Simulation summary

We ran GGA-PBEsol on SnV(10-11) surface (space group P6/mmm) (7.6 Å film) (remark: doubtful: the average over energy may be far from the value at the Fermi level itself, and can even change the other way) and found that its density of states within about 0.2 eV of the Fermi level is 0.896 states/eV per atom. When ScSbSe (space group P4/nmm) is calculated with r²SCAN+rVV10, the density of states within about 0.2 eV of the Fermi level is 0.410 states/eV per atom. When Rh5Y4Ca (space group P4/mmm) is calculated with LDA, the density of states within about 0.2 eV of the Fermi level is 0.465 states/eV per atom. When the (110) surface of Ta2Nb2Ru (space group I4/mmm) (9.0 Å film) is calculated with LDA, the density of states within about 0.2 eV of the Fermi level is 1.021 states/eV per atom. When the (10-10) surface of MgNi (space group P63/mmc) (8.6 Å film) is calculated with r²SCAN, the density of states within about 0.2 eV of the Fermi level is 0.633 states/eV per atom. When FeV3Nb2(10-10) surface (space group P63/mmc) (12.9 Å film) is calculated with r²SCAN, the density of states within about 0.2 eV of the Fermi level is 1.194 states/eV per atom. We ran HSEsol on ZnCo3(10-10) surface (space group R-3m) (5.1 Å film) and found that its density of states within about 0.2 eV of the Fermi level is 0.249 states/eV per atom, its spin polarisation near the Fermi level is 16.36 % and its largest spin moment on one atom is 2.160 μB. We ran HSE06 on a (001) film of Ba4PtP (about 10 Å thick (on the ordered crystal's own axes), with Pd for the outermost Pt) and found that its density of states within about 0.2 eV of the Fermi level is 0.699 states/eV per atom. When a (11-20) film of ZnCuPt2Sc4 (about 9 Å thick ({110} on the underlying cubic axes)) is calculated with MVS, the density of states within about 0.2 eV of the Fermi level is 0.747 states/eV per atom. When Pb2U(1 0 0) surface (space group Cmmm) (6.7 Å film) is calculated with LDA, the density of states within about 0.2 eV of the Fermi level is 2.093 states/eV per atom, the spin polarisation near the Fermi level is 15.86 % and the largest spin moment on one atom is 1.304 μB. We ran r²SCAN on Cu2Ti(10-10) surface (space group P63/mmc) (8.3 Å film) and found that its density of states within about 0.2 eV of the Fermi level is 0.726 states/eV per atom, its spin polarisation near the Fermi level is -3.30 % and its largest spin moment on one atom is 1.297 μB. When CuNiTe (space group P4/nmm) is calculated with HSE06, the density of states within about 0.2 eV of the Fermi level is 0.331 states/eV per atom. When the (101) surface of Nb4VIr5 (space group P4/mmm) (11.2 Å film) is calculated with HSE06, the density of states within about 0.2 eV of the Fermi level is 0.572 states/eV per atom. We ran r²SCAN on Pd4SrSi2(0 0 1) surface (space group P42/mnm) (3.8 Å film) (remark: doubtful) and found that its density of states within about 0.2 eV of the Fermi level is 0.646 states/eV per atom. When Zr4ScN5 (space group I4/m) is calculated with LDA, the density of states within about 0.2 eV of the Fermi level is 0.281 states/eV per atom. When RhIr2(0 0 1) surface (space group Immm) (4.0 Å film) is calculated with v2-sregTM, the density of states within about 0.2 eV of the Fermi level is 1.894 states/eV per atom. We ran LDA on IrTaSi(0 0 1) surface (space group Pnma) (3.6 Å film) and found that its density of states within about 0.2 eV of the Fermi level is 1.037 states/eV per atom. We ran GGA-PBEsol on Pt4Sc5Mg(1 0 1) surface (space group P4/mmm) (9.8 Å film) and found that its density of states within about 0.2 eV of the Fermi level is 0.820 states/eV per atom. When Co3Si(3 1 1) surface (space group Pm-3m) (10.4 Å film) is calculated with r²SCAN (remark: doubtful: the cells may differ in a second way, such as a distortion that only some of them made, so their differences needn't come from the stated change), the density of states within about 0.2 eV of the Fermi level is 0.653 states/eV per atom and the spin polarisation near the Fermi level is -42.44 %. When Ir2SrSi2(1 0 0) surface (space group P4/nmm) (6.2 Å film) is calculated with SCAN+rVV10, the density of states within about 0.2 eV of the Fermi level is 0.454 states/eV per atom. We ran r²SCAN on NiMoP(0 1 0) surface (space group Pnma) (10.9 Å film) and found that its density of states within about 0.2 eV of the Fermi level is 0.558 states/eV per atom. When Pt8Ge(1 0 0) surface (space group I4/mmm) (4.1 Å film) is calculated with r²SCAN, the density of states within about 0.2 eV of the Fermi level is 1.916 states/eV per atom. We ran WC on Zn2AuLaSi(0 1 0) surface (space group Imm2) (12.7 Å film) and found that its density of states within about 0.2 eV of the Fermi level is 0.437 states/eV per atom. When ordered ZrZnGa0.5Al0.5 (space group P-6m2) is calculated with GGA-PBEsol, the density of states within about 0.2 eV of the Fermi level is 0.368 states/eV per atom, the shear modulus (Hill average) is 86.84 GPa, the Young's modulus (Hill average) is 210.8 GPa, the elastic constant C11 is 241.3 GPa, the elastic constant C12 is 62.35 GPa and the elastic constant C13 is 80.31 GPa. When a (110) film of TaNbCrRu (about 11 Å thick, with Mn for the outermost Cr) is calculated with GGA-PBEsol (remark: doubtful), the density of states within about 0.2 eV of the Fermi level is 0.812 states/eV per atom. We ran GGA-PBEsol on Bi2CoHf4(1 0 1) surface (space group I4/mcm) (11.5 Å film) and found that its density of states within about 0.2 eV of the Fermi level is 0.859 states/eV per atom. When AuTa2 (space group Fmmm) is calculated with r²SCAN+D3(BJ)-ATM+SOC, the density of states within about 0.2 eV of the Fermi level is 0.578 states/eV per atom and the mean Fermi velocity is 5.356 10⁵ m/s. When Ta2Ti (space group I4/mmm) is calculated with TASK, the density of states within about 0.2 eV of the Fermi level is 1.677 states/eV per atom and the mean Fermi velocity is 3.528 10⁵ m/s. When AlZn2MgCa(1 0 0) surface (space group I-4m2) (10.5 Å film) is calculated with MVS, the density of states within about 0.2 eV of the Fermi level is 0.501 states/eV per atom. We ran AM05 on the (11-20) surface of BaSr2Mg2In2 (space group R-3m) (10.4 Å film) and found that its density of states within about 0.2 eV of the Fermi level is 0.608 states/eV per atom. We ran HSE06 on Al4Cu3Mn(1 1 0) surface (space group P4/mmm) (10.3 Å film) (remark: doubtful) and found that its density of states within about 0.2 eV of the Fermi level is 0.198 states/eV per atom. We ran LDA on VHf2C3 (space group I4/mmm) and found that its density of states within about 0.2 eV of the Fermi level is 0.390 states/eV per atom.